At the r2SCAN+rVV10 level, the (001) surface plane of oP10-chromium tetraboride (film 5.7 angstroms in thickness) shows a workfunction of 4.7 eV.

According to HSE06, the (100) surface plane of BaSrCdAs₂ (Cmc2₁) (film 4.5 angstroms in thickness) has a calculated minimum direct band gap of 1.357 eV.

According to PBEsol, the (101) surface plane of SrCoZnP (P4/nmm) (film 7.0 angstroms in thickness) has a net magnetic moment μ of 0.0 μB per atom.

According to PBEsol, Co₂Pt₃Ni₄ (C2/m) has a density of states N(E) averaged over approximately EF ± 0.4 eV of 1.211 states/eV per atom, a degree of spin polarisation around EF of -52.36 % and a maximum local spin moment of 1.867 Bohr magnetons.